Computed values

TiGe (space group Cmcm), (0 0 1) slab, film 9.2 angstroms in thickness / PBEsol / density of states within about 0.2 eV of the Fermi energy 0.504 states/eV per atom
La3YGa4 (space group P4/mmm), neutral La monovacancy (14-fold site), supercell of 32 atoms / HSE06 / density of states within about 0.4 eV of the Fermi energy 0.538 states/eV per atom
Mg2ScCu (space group P4mm), neutral Cu monovacancy, 32-atom supercell, elemental reference states / LDA (remark: doubtful: it includes the strain energy of another functional's geometry) / energy of formation 1.11 eV
MnFe2PtNi2 (space group P4mm), (1 1 0) slab, film 3.7 angstroms in thickness / PBEsol (remark: not the ground state; doubtful) / DOS spin polarization near E_F -53.00 %
CaMgY2 (space group P4/mmm), (110) surface, 10.6 Å film / HSE06 (remark: doubtful: it includes the strain energy of another functional's geometry) / surface energy σ 0.84 J/m^2
LaOs2Ga2C (space group P4/mmm) / MS1 / density of states within about 0.4 eV of the Fermi energy 0.469 states/eV per atom
Mg4RhPd2Ag (space group R-3m), neutral Ag monovacancy, supercell of 32 atoms / r2SCAN / density of states within about 0.4 eV of the Fermi energy 0.387 states/eV per atom
CuIn (space group P63/mmc), neutral B interstitial defect, supercell of 24 atoms / r2SCAN+SOC (remark: doubtful) / density of states within about 0.4 eV of the Fermi energy 0.322 states/eV per atom
AlSn4, (001) film, about 13 Å thick / r2SCAN / computed band gap E_g 0.00 eV
CaYPd5Ge2 (space group P4/mmm), Al-on-Ge substitution, substituted fraction x = 1/8 / r2SCAN+SOC / substitution energy E_sub -0.21 eV
Cs2TlMnCl6 (space group Fm-3m), (1 1 0) slab, film 11.2 angstroms in thickness / HSE06 (remark: doubtful: it includes the strain energy of another functional's geometry) / surface energy σ 0.13 J/m^2
HfBr2I2 (space group P2/c), neutral Br vacancy, 30-atom cell, from the pure elements / rVV10 (remark: doubtful: it relaxed to a cell whose proportions differ from the given one's by over 8%) / energy of formation 3.25 eV
wurtzite MgTe, Mo-on-Mg substitution, substituted fraction x = 1/24 / SevenNet-0 (machine-learned potential) / substitution energy E_sub 3.31 eV
Sc6Hf3TiN8 (space group Cm) / MACE-MPA-0 (machine-learned potential) / formation energy per atom -1.73 eV per atom
La4Te7 (space group Cmm2), neutral Te monovacancy (6-fold site), La-rich case, periodic cell with 33 atoms / r2SCAN / energy of formation -1.26 eV
Ba3HfTi2O9 (space group P-3m1), V substituting for Ti, 1 in 4 / HSE06 (remark: doubtful: the cell's symmetry or starting geometry may have kept it from a lower structure) / substitution energy E_sub 2.22 eV